Simulation summary

Within ωB97M-V//ωB97X-D3(BJ), gaseous WCl5(OMe2) (name: pentachloro(dimethyl ether)tungsten) is found to have a contribution of tungsten 5d atomic orbitals to the molecular orbital that loses an electron on vertical ionization of 62 %, a contribution of chlorine 3p atomic orbitals to the molecular orbital that loses an electron on vertical ionization of 34 % and a root-mean-square orbital radius r_rms of the electron removed by vertical ionization of 1.8 Å. Within transition-state theory on HSE06-D3(BJ)//r2SCAN+rVV10, the reaction C7H5O2* + H* → PhCOOH at a full inhibitor layer of benzoic acid (bound by PhCOOH + NH2* → C7H5O2* + NH3; 4.3 per nm²) on amorphous Si3N4 surface with 4.3 NH2 nm⁻² and 4.3 NH nm⁻² (cell footprint 1.16 nm²) (remark: r2SCAN+rVV10 missed its lab check on layers' densities and losses; its edge-sharing tetrahedra may be unusually reactive; one patch of a glass that a learned potential made; other bonds change too; the saddle may be that of another motion; the slab has a lower form) is found to have a common logarithm of the rate coefficient for the reverse process (per second) at 250 °C of 12.3. Within RPBE//rev-vdW-DF2, the reaction CH3O* → HCHO* + H* on Ni/Si-terminated NiSi(111) is found to have an E_TS − E_IS, with the adsorbed reactant as initial state of 1.70 eV. An O atom (neighbours Ga at 1.86 Å (which has 4 O), Zn at 2.07 Å (4 O), Zn at 2.09 Å (4 O), In at 2.19 Å (5 O); 2.15 Å from the defect) at an O vacancy (charge 0; the missing O was bonded to 1 In, 1 Ga and 1 Zn; nearest metals In at 1.9 Å, Zn at 2.0 Å, Ga at 2.0 Å, Zn at 3.2 Å and Zn at 3.3 Å) in a-In–Ga–Zn–O with cation ratio In:Ga:Zn = 1:1:4 (1 eV broadening, energies calibrated against the measured ZnO peak) was studied in LAK with a full core hole on r2SCAN geometries (remark: such values missed their lab check; a learned potential made the glass; it may ionize in a larger cell), where its O K-edge absorption threshold (taken at a cross-section of 0.25 Mb) equals 531.66 eV, its absorption-weighted mean photon energy ⟨E⟩ at the O K edge from 528 to 548 eV equals 538.72 eV, its O K-edge NEXAFS peak position (1st of 3) equals 533.5 eV, its absorption peak position E_peak at the O K edge (peak 2 of 3) equals 538.2 eV and its position of the 3rd of 3 oxygen K-edge X-ray absorption peaks equals 542.4 eV. Within r2SCAN, ZrO2 [P42/nmc] (tetragonal structure, in tension along [001], other stresses relaxed) (remark: past the first instability in r2SCAN) is found to have a bond distance r_Zr–O (bond with the largest elongation, ε_tensile = 20%) of 2.813 Å and a bond distance r_Zr–O (bond with the largest elongation, ε_tensile = 22.5%) of 2.867 Å. The reaction Si2H6(g) + H* → SiH3* + SiH4(g) (exchange with a surface group; the molecule's Si atom gives one of its own H atoms to the leaving group, and takes the surface's) at a surface Ge atom on H-covered Ge(110) (1.36 nm² cell) was studied in transition-state theory on ωB97M-V//r2SCAN+rVV10 (remark: not checked against measurements), where its log₁₀ of the rate of crossing the barrier from the gas, per free site, in s⁻¹, at p = 1 Torr and T = 300 °C equals -11.6, its log₁₀ of the rate of crossing the barrier from the gas, per free site, in s⁻¹, at p = 1 Torr and T = 400 °C equals -9.4, its log₁₀ of the rate of crossing the barrier from the gas, per free site, in s⁻¹, at p = 1 Torr and T = 500 °C equals -7.8, its log10 of the rate constant in s⁻¹ from the adsorbed state at 300 °C equals -3.7, its log10 of the rate constant in s⁻¹ from the adsorbed state at 400 °C equals -1.3 and its log10 of the rate constant in s⁻¹ from the adsorbed state at 500 °C equals 0.5. Within r2SCAN+rVV10, the reaction Zr(NMe2)4 → C8H23N4Zr* + H* (by C-H scission; Zr(NMe2)4 = tetrakis(dimethylamido)zirconium) on bare Mo(110) (1.12 nm² cell) (remark: not checked against measurements) is found to have a reaction energy before product desorption, relative to the separated reactants, with the surface annealed of -4.77 eV. Within transition-state theory on rev-vdW-DF2//r2SCAN+rVV10, tetrakis(ethylmethylamido)hafnium adsorbed on bare Cu(111) surface (surface cell area 1.48 nm², p = 10 Pa) (remark: this method missed its lab check on desorption) is found to have a log10 θ_eq of the intact molecule at 250 °C, neglecting reactions of -5.7. Within HSE06, an oxygen–indium divacancy (V_O–V_In) in InGaZnO4 [P2/m, No. 10] (Ga and Zn ordered in rows, charge 0, spin 1/2, on the In site with 6 O at a mean 2.19 Å and the O site with 3 In and 1 Zn at a mean 2.12 Å, about Cs symmetry, nucleus: Ga with 5 O at 1.87 to 2.17 Å, 4.81 Å from the atom with the most spin, mean of 2 alike) is found to have a nuclear quadrupole coupling constant (NQCC) of gallium-69 of 8.62 MHz, a η_EFG of 0.55 and a spin-up minus spin-down electron count in the atom's Voronoi cell of 0.000 electrons. Within HSE06, Al on Zn's site next to a vacancy of Zn in wurtzite ZnO [P63mc] (charge +1, spin 1, about Cs symmetry, nucleus: O with 4 Zn at 1.95 to 1.98 Å, 3.03 Å from the atom with the most spin, mean of 2 alike) is found to have an oxygen-17 hyperfine interaction tensor eigenvalue closest to zero of 0.90 MHz, an intermediate-magnitude principal value of the ¹⁷O hyperfine tensor of 0.94 MHz, a largest-magnitude principal value of the ¹⁷O hyperfine tensor of -7.26 MHz and a core-polarisation term of the isotropic ¹⁷O HFCC of 2.25 MHz. Within harmonic transition-state theory on rev-vdW-DF2, the reaction CpH* → (Cp)* + H* on Si-terminated tetragonal MoSi2(112) (remark: this method missed its lab check on barriers) is found to have a log10 k_fwd (s⁻¹) at 200 °C of 2.4, a log10 k_fwd (s⁻¹) at 300 °C of 4.3, a log10 k_fwd (s⁻¹) at 400 °C of 5.7 and a log10 of the reactive sticking coefficient at 300 °C of 0.0. an 8-layer stack of H-MoTe2 in AbA BcB CaC AbA BcB CaC AbA BcB stacking (bottom-up stacking notation, uppercase anions) was studied in r2SCAN+rVV10 (remark: not checked against measurements), where its difference in mean electrostatic potential at the atomic sites (layer 8 minus layer 7, counted from the bottom) equals -56.5 mV and its charge transfer (CT) in electrons from lower layer 7 to upper layer 8 equals 1.62 ×10¹² cm⁻².